At the r2SCAN on r2SCAN+rVV10 geometries level, a free-standing HfO2 slab (parent phase: monoclinic P21/c, orientation: (110), cation layers: 8) (3 NH3 adsorbed on each surface per 38 Å² cell) (remark: not checked against measurements; some molecules are loosely bound and turn easily; sensitive to the arrangement of H) shows a vacuum-level difference ΔE_vac between the two sides (absolute value) of 0.01 eV.